formula, symmetry, functional, result
NaBa₃FeO₆, R3̄c, HSE06, calculated E_gap 2.64 eV
NiSnPoO, P4/nmm, r²SCAN+rVV10, N(EF) with SOC 0.42 per eV per atom
Ir2Pt, I4/mmm, r²SCAN, (ρλ)_max (worst transport axis) 5.44 ×10⁻¹⁶ Ω m²
Gd2Ir2Cu, Immm, r²SCAN, average QTAIM atomic volume of Gd 17.1 Å^3; average QTAIM atomic volume of Ir 24.4 Å^3; average QTAIM atomic volume of Cu 15.7 Å^3
BaWF₅, C2/c, r²SCAN+U, Weiss temperature -18 K
FeTeSe, P2/m, r²SCAN, saturation magnetic polarisation Js 0.019 T; spin polarisation at the Fermi level -2 %
Cs2LiEuBr6, Fm-3m, r²SCAN+rVV10, E_hull 0.0 meV atom⁻¹; energy of cohesion 3.40 eV atom⁻¹; ρ 4.46 g cm⁻³
RhAgZn6, Pmm2, r²SCAN, unscreened Drude plasma frequency ħω_p 6.30 eV; unscreened plasma energy (minimum over polarisation directions) 5.04 eV; energy of the lowest plasmon mode 13.07 eV; Q_LSP (−ε′/ε″) at 633 nm 0.42; solar absorptance of an opaque sample 33 %; T_vis of a 10 nm film 28 %
Ca5Ge2As6, Pbam, r²SCAN, average QTAIM atomic volume of Ca 14.3 Å^3; average QTAIM atomic volume of Ge 19.5 Å^3; average QTAIM atomic volume of As 34.4 Å^3
Pd₂Pt₂Au₃, C2/m, r²SCAN, (ρλ)_max (worst transport axis) 16.2 ×10⁻¹⁶ Ω m²
C₁₀H₁₈N₂O₆Zn₂, P2₁/c, r²SCAN+rVV10, N-site Vzz -7.23 ×10²¹ V/m²; asymmetry parameter η of the N EFG tensor 0.02; size of the N NMR quadrupolar coupling CQ 3.57 MHz; highest N NQR frequency 2.69 MHz; Zn-site Vzz 4.38 ×10²¹ V/m²; asymmetry parameter η of the Zn EFG tensor 0.58
K₃InC₁₂O₁₂F₁₈, P3̄, r²SCAN+SOC, VB spin splitting 0.00 meV; spin-splitting coefficient αVB 0.00 eV Å; conduction-band spin splitting 0.00 meV; CB spin-splitting coefficient α 0.00 eV Å
Mg₂Au₅Ga, I4/mmm, r²SCAN, mean imaginary part of the interband dielectric function from 800 to 2500 nm 49
SrPtAl₂, Cmcm, r²SCAN, 4d-projected local density of states at the Fermi level per eV per strontium atom 0.51; 5d-projected local density of states at the Fermi level per eV per platinum atom 0.17; 3p-projected local density of states at the Fermi level per eV per aluminum atom 0.44
Cu₅Ag, Pmmm, r²SCAN, interband part of Im ε(ω) at a photon energy of 0.5 eV 29; interband part of Im ε(ω) at a photon energy of 0.75 eV 6.7; interband part of Im ε(ω) at a photon energy of 1 eV 2.4; interband part of Im ε(ω) at a photon energy of 1.25 eV 1.2; interband part of Im ε(ω) at a photon energy of 1.5 eV 0.77; interband part of Im ε(ω) at a photon energy of 2 eV 6.7
LiMnFeO₄, Imma, r²SCAN+U shifted to the HSE06 gap, calculated absorption threshold measured from the band-gap energy 1.31 eV; photon energy at which the direct absorption coefficient reaches 10 μm⁻¹ 3.72 eV; direct-transition absorption coefficient α(589 nm) 0.00 per μm; ideal PCE at 0.5 μm absorber thickness (direct transitions only) 0.6 %